Calculated properties

formula & symmetry & system & functional & remark & result \\
\hline
low-density a-InGaZnO$_{4}$ (ρ = 5.53 g/cm³) & - & O atom (bonded to 1 In and 2 Ga; 3.33 Å from the defect) at an O vacancy holding one H (charge -1; as H on metal; the missing O was bonded to 2 In, 1 Ga and 1 Zn; nearest metals Zn at 1.9 Å, Ga at 2.0 Å, In at 2.6 Å, In at 2.8 Å and Ga at 3.2 Å) & HSE06 on r2SCAN geometries & such values missed their lab check; a learned potential made the glass; metals trap two of the electrons, and in HSE06 such forms are almost never as stable as charge +1 & ¹⁷O NMR quadrupolar coupling parameter C_Q 4.94 MHz \\
Ce-alloyed polar Pca2₁ HfO$_{2}$ with Ce on 6.25% of cation sites & - & (111) film, -2% biaxial strain, Hf$_{30}$Ce$_{2}$O$_{64}$ SQS cell, homogeneous polarization switching with polar and spacer layers interchanged & DFT (PBEsol) & not checked against measurements & polarisation switching barrier 47.8 meV per formula unit; ΔE(reversed − initial), same dopant site occupancy 0.0 meV per formula unit; switched charge density along c divided by two (P$_{s}$) 54.5 μC/cm2 \\
alpha-quartz SiO$_{2}$ & P3$_{2}$21 & carbon–copper complex ($\mathrm{C_{O}}$–$\mathrm{Cu_{i}}$), charge 0, spin 1/2, about C1 symmetry, nucleus: O with 2 Si at 1.60 to 1.65 Å, 2.79 Å from the atom with the most spin & DD-PBE0 on HSE06 geometries & - & isotropic hyperfine interaction with the oxygen-17 nucleus -8.57 MHz; electron–nuclear dipolar coupling constant T for ¹⁷O (A∥ = A$_{iso}$ + 2T) -1.92 MHz; eQV_zz/h at the ¹⁷O nucleus -5.42 MHz; integrated spin magnetization in the atom's Voronoi volume 0.010 electrons \\
Pca2_1 ZrO$_{2}$ (110) slab in vacuum (8 cation layers) & - & c as the polar axis, 3 O removed from each side per 37 Å² cell, 2 F added for every O removed & one-shot HSE06 on r2SCAN+rVV10 orbitals and geometries & not checked against measurements; it may have no barrier to the lower form; only metastable; the k-mesh can miss a band edge & ionization energy of the surface with the higher vacuum level 10.49 eV; ionisation energy on the lower-vacuum-level side 10.37 eV; E$_{vac}$ − E$_{CBM}$ at the surface with the higher vacuum level 4.75 eV; electron affinity relative to the lower of the film's two vacuum levels 4.63 eV; calculated band-gap energy (counting any surface states) 5.74 eV \\
VCl$_{4}$ & P2$_{1}$/c & - & optB88-vdW//rev-vdW-DF2 & not checked against measurements; open d shells are described poorly without a U & formation energy -1.38 eV atom⁻¹ \\
β-Ga$_{2}$O$_{3}$ (C2/m) with substitutional Ta_Ga at a concentration of 1.6×10²¹ cm⁻³ (4.17% of Ga sites) & - & neutral dopants periodically arranged on sites with 6-fold oxygen coordination, undoped lattice constants from r2SCAN, SOC omitted & r2SCAN meta-GGA & the same calculation in HSE06 missed its lab check & Burstein–Moss shift ΔE$_{BM}$ (undoped host, rigid bands, same electron concentration) 1.370 eV; m*$_{opt}$ (undoped host, rigid bands, same electron concentration) 0.485 m_0; bare plasma energy for the same number of electrons in the rigid bands of the undoped host 2.12 eV \\
loss of one O atom from adsorbed O$_{3}$ to the Rh(111) surface, leaving O$_{2}$* and O*, at a chlorine precoverage of 6.0 atoms per nm² & - & in-plane cell area 1.01 nm² & harmonic transition-state theory on optB88-vdW//rev-vdW-DF2 & the same calculation in rev-vdW-DF2 missed its lab check on clean surfaces' barriers; the saddle has no imaginary mode on a rigid slab; the saddle is mainly another motion than the bond's breaking & log10(k$_{rev}$/s⁻¹) at 300 °C, per site at unit coverages -5.7; log10 of the reactive sticking probability at 300 °C, assuming no blocking by the layer 0.0 \\
pristine Cu(111) & - & surface Cu atom (bonded to 9 Cu, and to Br of the adsorbate; level with the adsorbate-free surface's top heavy atom; one of 3 alike) beside adsorbed atomic Br, surface coverage 1.14 nm⁻² & PBEsol ΔSCF on r2SCAN+rVV10 geometries & - & Cu 2p3/2 binding energy (referenced to the Fermi level, calibrated to one measured line) 932.61 eV; E$_{B}$(Cu 2p3/2) − E$_{B}$(substrate Cu 2p3/2) -0.21 eV \\
β-Si$_{3}$N$_{4}$(0001) slab carrying 6.0 OH and 6.0 NH surface groups per nm² & - & reaction N-H* + Ru(dmpd)2 → N-Ru(dmpd)* + Hdmpd (Ru(dmpd)2 = bis(2,4-dimethylpentadienyl)ruthenium), A = 1.50 nm² per cell & rev-vdW-DF2//r2SCAN+rVV10 & not checked against measurements; the slab has a lower form & final-state energy with products adsorbed, relative to reactants at infinite separation 0.49 eV; energy of the separated products relative to the separated reactants 1.04 eV; product desorption energy 0.55 eV \\
a free-standing (11-20) film of 10 cation layers cut from wurtzite (P63mc) ZnO & - & at +2% biaxial strain, bare & one-shot HSE06 on r2SCAN+rVV10 orbitals and geometries & this method missed its lab check; the k-mesh can miss a band edge & IP (bulk VBM, average of both sides) 7.28 eV \\
the reaction SiHCH3* → CH3* + SiH* on Si-terminated TiSi(210) (axes b < c < a) & - & - & harmonic transition-state theory on rev-vdW-DF2 & this method missed its lab check on barriers & base-10 logarithm of the forward reaction rate constant in s⁻¹ at 200 °C 0.2; base-10 logarithm of the forward reaction rate constant in s⁻¹ at 300 °C 2.4; base-10 logarithm of the forward reaction rate constant in s⁻¹ at 400 °C 4.0; log10(k$_{rev}$/s⁻¹) at 300 °C, per site at unit coverages 8.8 \\
bare Mo(110) surface & - & reaction InMe3 → InMe2* + Me* (InMe3 = trimethylindium) at a full inhibitor layer of butanethiol (bound by BuSH → C4H9S* + ½ H2; 5.9 per nm²), A = 1.54 nm² per cell & rev-vdW-DF2//r2SCAN+rVV10 & not checked against measurements; a higher saddle may lie on the way; from a constrained structure, not a true saddle; the inhibitors move aside, over an unknown barrier & ΔE‡ relative to the separated reactants 1.82 eV; reaction barrier from the adsorbed state 2.20 eV \\